DFT results

Cu2CdBr4 (I-42m) by r2SCAN+rVV10 -> mean atomic volume 26 A^3/atom
AlCdCuTe<sub>3</sub> (Cm, monoclinic) by r2SCAN+rVV10 -> modulus of elasticity in shear 21 GPa, elastic modulus (E) 56 GPa